r2SCAN+rVV10 gives P42/nmc Nb4O5(201) on P42/mnm MgF2(110) an interface dipole of -0.63 eV.

r2SCAN+rVV10 gives I4/mmm Bi2O2Te(101) on R3m InSe(0001) an interface dipole of -0.24 eV.

r2SCAN+rVV10 predicts that SrPd₅(0001) [P6/mmm] grown on Al₂Ge₂O₇(111̄) [C2/c] has an interface dipole of -1.82 eV.

r2SCAN+rVV10 gives a germanium monohydride/hafnium diselenide van der Waals heterostructure (remark: unreliable, as it has next to no gap) an interface dipole of -0.047 eV.

r2SCAN+rVV10 gives I41/amd SrCu2O2(100) on Pbca HfO2(010) an interface dipole of -3.02 eV.

r2SCAN+rVV10 gives a bismuth selenide/lead iodide van der Waals heterostructure an interface dipole of 0.087 eV.

r2SCAN+rVV10 gives YPt₂(111) [Fd3̄m] grown on Sb₂TeSe₂(0001) [R3m] an interface dipole of -0.84 eV.

r2SCAN+rVV10 predicts that indium phosphide (100) [F4̄3m] grown on barium tritelluride (001) [P4̄2₁m] has an interface dipole of -0.40 eV.

r2SCAN+rVV10 predicts that NbIr₃(100) [Pm3̄m] grown on boron carbide (010) [Cm] has an interface dipole of 0.00 eV.

r2SCAN+rVV10 predicts that zirconium disilicide (010) [Cmcm] grown on magnesium silicon nitride (010) [Pna2₁] has an interface dipole of 1.18 eV.

r2SCAN+rVV10 predicts that barium titanate (100) [Amm2] grown on tungsten diselenide (0001) [P6₃/mmc] has an interface dipole of 0.34 eV.

r2SCAN+rVV10 predicts that a BiITe/tungsten disulfide van der Waals heterostructure has an interface dipole of -0.037 eV.

r2SCAN+rVV10 predicts that boron(101̄1) [R3̄m] grown on disilicon dinitride oxide (010) [Cmc2₁] has an interface dipole of 1.34 eV.

r2SCAN+rVV10 predicts that AlGaAs₂(100) [P4̄m2] [zincblende (110)] grown on gadolinium scandate (001) [Pnma] has an interface dipole of 1.76 eV.

r2SCAN+rVV10 gives hafnium oxide (010) [Pbca] grown on Sc₄C₃(100) [I4̄3d] an interface dipole of 0.33 eV.

r2SCAN+rVV10 predicts that a bismuth oxybromide/tin diselenide van der Waals heterostructure has an interface dipole of -0.057 eV.

r2SCAN+rVV10 gives NbIr₃(111) [Pm3̄m] grown on disilicon dinitride oxide (100) [Cmc2₁] an interface dipole of -0.51 eV.

r2SCAN+rVV10 gives P-421m BaS3(100) on P63mc InN(0001)A an interface dipole of -0.62 eV.

r2SCAN+rVV10 predicts that Sb₂TeSe₂(0001) [R3m] grown on boron(011̄2) [R3̄m] has an interface dipole of -0.28 eV.